crystal, space group, case, method, remark, "d_min(Rh–O), q = 0 [angstrom]", rhodium displacement from the lattice site in the 0 charge state [angstrom], "d_min(Rh–O), q = -1 [angstrom]", rhodium displacement from the lattice site in the -1 charge state [angstrom], "d_min(Rh–O), q = -2 [angstrom]", rhodium displacement from the lattice site in the -2 charge state [angstrom]
ZrHfO4, P-1, "Rh_Hf, alloy with ordered site occupancies", DD-RSH-CAM, this charge state isn't settled, 1.90, 0.25, 1.95, 0.30, 2.00, 0.32